formula; symmetry; functional; calculated band gap [eV]
monoclinic KHAs2O6; #14; DFT-PBE; 2.70